Simulation summary

Task: estimate the ωB97X-D3(BJ) result for the initial complex formed between TiI4 and PH3 in the gas phase before protolytic cleavage to Ti(PH2)I3 and HI (in the singlet electronic state).
Answer: r_H–I (bond formed during the reaction) 3.50 Å and Mayer bond order (MBO) of the H–I bond created during the reaction 0.00